Calculated properties

A surface P atom (bonded to 3 In, and to W of the adsorbate; 0.3 Å below the adsorbate-free surface's top heavy atom) beside the adsorbed product of the step WF6 → WF5* + F* on bare InP(110) surface (adsorption density 0.68 nm⁻²) was studied in HSE06 ΔSCF on r²SCAN+rVV10 geometries (remark: its lab check passed, but had no case like this; the product may have lower forms; less sure, as electrons probably drifted into a level that the hole pulls down), where its P 2p3/2 binding energy (referenced to the vacuum level of the adsorbate-free surface, calibrated to one measured line) equals 133.81 eV and its ΔBE(P 2p3/2) vs. the substrate peak equals 0.47 eV.
Within r²SCAN ΔSCF on HSE06 geometries, an added P atom (bonded to 3 Si at 2.27 to 2.31 Å; 0.7 Å into the Si from the interface) at a Si dangling bond (backed by three Si) with P in place of the Si (charge 0; 0.7 Å into the Si from the interface) in a stack of Al2O3/Si(001) interface (remark: atoms' shifts narrowly missed their lab check; one small model of the interface) is found to have a P 2p3/2 BE (vs. Si VBM, calibrated to one measured peak) of 128.58 eV.